DFT results

Within DFT-LDA, a neutral vacancy on the molybdenum sublattice (VMo) (site 1 of 2) in ordered W0.25Mo0.75S2 (space group P-6m2, #187) (48-atom supercell, elemental reference states) (remark: doubtful: it includes the strain energy of another functional's geometry) is found to have a defect formation energy of 7.09 eV.
A neutral Te vacancy in α-GeTe (space group R3m) (under +1% of biaxial strain in the (0001) plane, 32-atom cell, Te-rich) was studied in GGA-PBEsol, where its defect formation energy equals 2.06 eV.
A neutral O vacancy in antifluorite K2O (space group Fm-3m) (48-atom cell, K-rich) was studied in GGA-PBE (remark: doubtful: it includes the strain energy of another functional's geometry), where its defect formation energy equals 1.61 eV.
Within GGA-PBEsol, a neutral vacancy on the selenium sublattice (VSe) in MgGeSSe (space group R3m, #160) (28-atom supercell, elemental reference states) (remark: doubtful: it includes the strain energy of another functional's geometry) is found to have a defect formation energy of 2.43 eV.
A neutral vacancy on the cadmium sublattice (VCd) in CdMgSSe (space group P3m1, #156) (36-atom supercell, elemental reference states) was studied in r2SCAN meta-GGA, where its defect formation energy equals 3.93 eV.
A neutral vacancy on the oxygen sublattice (VO) (site 4 of 6) in ordered Hf0.25Zr0.75O2 (space group Amm2, #38) (24-atom supercell, elemental reference states) was studied in GGA-PBE (remark: doubtful: it includes the strain energy of another functional's geometry), where its defect formation energy equals 5.69 eV.
A neutral vacancy on the tin sublattice (VSn) in TaSi3C3Sn (space group Pmm2, #25) (32-atom supercell, elemental reference states) was studied in PET-OMAD-S (machine-learned potential), where its defect formation energy equals 2.90 eV.
A neutral tin antisite on the germanium site (SnGe) in SnMg2GeO6 (space group R3, #146) (40-atom supercell, elemental reference states) was studied in PBE+D3 (remark: doubtful: it includes the strain energy of another functional's geometry), where its defect formation energy equals 0.46 eV.
Within GGA-PBE, a neutral vacancy on the platinum sublattice (VPt) in PtTe (space group R-3m, #166) (-1% biaxial (0001) strain, 28-atom supercell, Te-rich conditions) is found to have a defect formation energy of 0.98 eV.
A neutral C-on-Si antisite in 2H-SiC (space group P63mc) (36-atom cell, Si-rich) was studied in PET-OMAD-S (machine-learned potential), where its defect formation energy equals 4.06 eV.
A neutral vacancy on the aluminum sublattice (VAl) in AlPd4RuI2 (space group I4/mmm, #139) (32-atom supercell, elemental reference states) was studied in PET-OMat-S (machine-learned potential) (remark: doubtful: it includes the strain energy of another functional's geometry), where its defect formation energy equals 4.08 eV.
A neutral vacancy on the silicon sublattice (VSi) in FeSi-type manganese monosilicide (32-atom simulation cell, Mn-rich chemical potentials) was studied in PET-OMat-S (machine-learned potential), where its defect formation energy equals 1.73 eV.
A neutral nickel antisite on the cobalt site (NiCo) in NiCo3Si8 (space group Pm-3m, #221) (24-atom supercell, elemental reference states) was studied in DFT-LDA (remark: doubtful: it includes the strain energy of another functional's geometry), where its defect formation energy equals 0.21 eV.
Within PET-MAD-S 1.6 (machine-learned potential), a neutral vacancy on the titanium sublattice (VTi) in Ti3ScN4 (space group Pm-3m, #221) (32-atom supercell, elemental reference states) is found to have a defect formation energy of 3.89 eV.
Within revPBE, a neutral cadmium antisite on the mercury site (CdHg) in ordered Cd0.75Hg0.25Te (space group Pm, #6) (32-atom supercell, elemental reference states) (remark: doubtful: it includes the strain energy of another functional's geometry) is found to have a defect formation energy of -0.34 eV.
A neutral selenium antisite on the tellurium site (SeTe) in ordered CdSe0.5Te0.5 (space group R3m, #160) (-1.2% equibiaxial strain in (0001) ∥ cubic {111}, supercell size: 28 atoms, pure elemental reservoirs) was studied in PET-OMat-S (machine-learned potential), where its defect formation energy equals -0.41 eV.
Within r2SCAN meta-GGA, a neutral vacancy on the tellurium sublattice (VTe) in PbMgSeTe (space group R3m, #160) (28-atom supercell, elemental reference states) is found to have a defect formation energy of 1.92 eV.
Within DFT-LDA, a neutral zinc antisite on the tin site (ZnSn) in normal spinel zinc orthostannate (28-atom supercell, elemental reference states) (remark: doubtful: it includes the strain energy of another functional's geometry) is found to have a defect formation energy of 3.07 eV.
A neutral copper antisite on the lithium site (CuLi) (5-fold site) in CuLiO (space group C2/m, #12) (24-atom supercell, elemental reference states) was studied in GGA-PBE, where its defect formation energy equals 1.90 eV.
A neutral indium antisite on the potassium site (InK) in InKS2 (space group R-3m, #166) (28-atom supercell, elemental reference states) was studied in GGA-PBE, where its defect formation energy equals 1.73 eV.
A neutral vacancy on the aluminum sublattice (VAl) in aluminum nitride (48-atom simulation cell, Al-rich chemical potentials) was studied in MACE-MPA-0 (machine-learned potential), where its defect formation energy equals 7.87 eV.
Within GGA-PBEsol, a neutral vacancy on the oxygen sublattice (VO) in ordered Mg0.5Zn0.5O (space group R-3m, #166) (28-atom supercell, elemental reference states) is found to have a defect formation energy of 5.18 eV.
Within r2SCAN+D3(BJ), a neutral vacancy on the oxygen sublattice (v_O) (next to 1 Se and 2 V) in VSeO4 (space group P21/c, #14) (48-atom supercell, elemental reference states) (remark: doubtful: it includes the strain energy of another functional's geometry) is found to have a defect formation energy of 3.77 eV.
Within PET-OMat-S (machine-learned potential), neutral interstitial oxygen (O_i) in cupric oxide (space group P42/mmc, #131) (32-atom simulation cell, Cu-rich chemical potentials) is found to have a defect formation energy of 2.82 eV.
Within PET-OMat-S (machine-learned potential), a neutral vacancy on the molybdenum sublattice (VMo) in MoW2N3 (space group P-6m2, #187) (24-atom supercell, elemental reference states) is found to have a defect formation energy of -1.22 eV.
A neutral silicon antisite on the germanium site (SiGe) in Si2GeO6 (space group C2, #5) (36-atom supercell, elemental reference states) was studied in r2SCAN meta-GGA (remark: doubtful: it includes the strain energy of another functional's geometry), where its defect formation energy equals -3.95 eV.
A neutral tellurium antisite on the nickel site (TeNi) in melonite (nickel ditelluride) (27-atom simulation cell, Ni-rich chemical potentials) was studied in PW91 (remark: doubtful: it includes the strain energy of another functional's geometry), where its defect formation energy equals 2.01 eV.
Neutral carbon at an interstitial site (C_i) in Cr2ZrN3 (space group Fmmm, #69) (24-atom supercell, elemental reference states) was studied in GGA-PBEsol, where its defect formation energy equals 2.70 eV.
A neutral vacancy on the tellurium sublattice (VTe) in In4TeSe2S (space group P3m1, #156) (32-atom supercell, elemental reference states) was studied in SevenNet-l3i5+D3(BJ) (machine-learned potential), where its defect formation energy equals 1.48 eV.
A neutral vacancy on the nitrogen sublattice (VN) (next to 3 Ge) in ordered Ge1.5Si1.5N4 (space group P-6, #174) (28-atom supercell, elemental reference states) was studied in MACE-MPA-0 (machine-learned potential), where its defect formation energy equals 2.27 eV.
Within DFT-LDA, a neutral arsenic antisite on the gallium site (AsGa) (site 3 of 4) in AlGa2PAs2 (space group Pm, #6) (24-atom supercell, elemental reference states) (remark: doubtful: it includes the strain energy of another functional's geometry) is found to have a defect formation energy of 2.10 eV.
Within PBE+D3(BJ), a neutral vacancy on the tellurium sublattice (VTe) (site 1 of 3) in arsenic telluride (space group C2/m, #12) (30-atom simulation cell, As-rich chemical potentials) is found to have a defect formation energy of 1.68 eV.